crystal	space group	case	method	result
Co (cobalt metal)	P6₃/mmc	(0001) cleavage through a layer of substitutional Ag on Co sites, Ag areal density 4.78 nm⁻², i.e. 1 per 4 in-plane primitive cells, uncharged cell, interlayer spacing 1.98 Å at the cut	DFT-PBEsol	traction at a rigid opening displacement of 2.2 Å 5.19 GPa
Si (elemental silicon)	Fd3̄m	(111) cleavage through a layer of substitutional Pb on Si sites, Pb areal density 1.95 nm⁻², i.e. 1 per 4 in-plane primitive cells, uncharged cell, interlayer spacing 2.36 Å at the cut	DFT-r2SCAN	traction at a rigid opening displacement of 0.25 Å 15.9 GPa; traction at a rigid opening displacement of 0.45 Å 20.1 GPa; traction at a rigid opening displacement of 0.6 Å 20.8 GPa; traction at a rigid opening displacement of 0.65 Å 20.7 GPa; traction at a rigid opening displacement of 0.9 Å 19.2 GPa; traction at a rigid opening displacement of 1.4 Å 12.8 GPa
WSi₂ (tungsten silicide)	I4/mmm	cleavage fracture on (100) planes, C11b phase, cleavage at an interlayer spacing of 1.61 Å, mixed W/Si termination on both faces	DFT-r2SCAN	traction at a rigid opening displacement of 1.4 Å 20.0 GPa; traction at a rigid opening displacement of 1.9 Å 10.8 GPa; traction at a rigid opening displacement of 2.6 Å 3.70 GPa; traction at a rigid opening displacement of 3.6 Å 0.98 GPa
Cu (copper)	Fm3̄m	(111) cleavage through a layer of substitutional Si on Cu sites, Si areal density 4.52 nm⁻², i.e. 1 per 4 in-plane primitive cells, uncharged cell, interlayer spacing 2.06 Å at the cut	DFT-r2SCAN	traction at a rigid opening displacement of 0.25 Å 18.0 GPa; traction at a rigid opening displacement of 0.45 Å 20.8 GPa; traction at a rigid opening displacement of 0.65 Å 19.4 GPa; traction at a rigid opening displacement of 0.9 Å 15.9 GPa; traction at a rigid opening displacement of 1.4 Å 9.23 GPa; traction at a rigid opening displacement of 2.2 Å 2.99 GPa
Al (aluminium)	Fm3̄m	(111) cleavage through a layer of substitutional Be on Al sites, Be areal density 3.63 nm⁻², i.e. 1 per 4 in-plane primitive cells, uncharged cell, interlayer spacing 2.30 Å at the cut	DFT-r2SCAN	traction at a rigid opening displacement of 2.2 Å 2.49 GPa
MoSi₂ (moly disilicide)	I4/mmm	cleavage fracture on (112) planes, C11b-type, Si/Si cleavage, interplanar distance 0.67 Å at the cut	DFT-r2SCAN	traction at a rigid opening displacement of 0.15 Å 20.9 GPa; traction at a rigid opening displacement of 0.3 Å 33.3 GPa; traction at a rigid opening displacement of 0.45 Å 39.8 GPa; traction at a rigid opening displacement of 0.6 Å 42.4 GPa; traction at a rigid opening displacement of 0.67 Å 42.6 GPa; traction at a rigid opening displacement of 0.8 Å 41.7 GPa
AlN	P63mc	cleavage through a sheet of interstitial He in the (10-10) plane, wurtzite structure, 1.62 He per nm² or 1 per 4 primitive cells of the plane, neutral cell, cut between atomic planes 1.79 Å apart, with Al and N outermost on both sides	DFT-r2SCAN	traction at a rigid opening displacement of 0.25 Å 36.8 GPa; traction at a rigid opening displacement of 0.45 Å 43.0 GPa; traction at a rigid opening displacement of 0.65 Å 40.9 GPa; traction at a rigid opening displacement of 0.9 Å 33.9 GPa; traction at a rigid opening displacement of 1.4 Å 19.0 GPa; traction at a rigid opening displacement of 2.2 Å 6.07 GPa
Fe (elemental iron)	Im3̄m	(110) cleavage through a layer of substitutional Cu on Fe sites, Cu areal density 4.55 nm⁻², i.e. 1 per 4 in-plane primitive cells, uncharged cell, interlayer spacing 1.97 Å at the cut	DFT-PBEsol	traction at a rigid opening displacement of 2.2 Å 6.89 GPa